DFT results

AlZn2PdGd (No. 44) by PBEsol+U+SOC → D(E) averaged from about 0.2 eV below to about 0.2 eV above EF 0.541 states/eV per atom, highest spin magnetic moment among all atomic sites 6.892 Bohr magnetons, maximum absolute local orbital moment 0.002 Bohr magnetons